DFT results

Crystal & Case & Theory & Remark & Result \\
\hline
α-cristobalite SiO2(101) surface with 4.9 single silanol groups per nm² & C atom (in C5MoO5; bonded to O and Mo; C-O 1.15 Å, C-Mo 2.04 Å; one of 4 alike) of the adsorbed product of the step Mo(CO)6 → Mo(CO)5* + CO, areal coverage of 0.61 per square nanometer & r²SCAN ΔSCF on r²SCAN+rVV10 geometries & its lab check passed, but had no case like this; the product may have lower forms & C 1s XPS binding energy referred to the vacuum level of the surface before adsorption and calibrated to a single measured peak 292.28 eV \\
Ru(0001) with a quarter monolayer of atomic oxygen adsorbed at hcp hollows in a (2×2) arrangement & C atom (bonded to 3 H and Si; one of 2 alike) of intact adsorbed SiMe2(NMe2)2, areal coverage of 0.99 per square nanometer & PBEsol ΔSCF on r²SCAN+rVV10 geometries & its lab check passed, but had no case like this; the hole is probably overscreened in this small cell; a charge-transfer final state, so the main line may lie higher & C 1s core-level binding energy relative to EF (calibrated against one experimental peak) 284.95 eV \\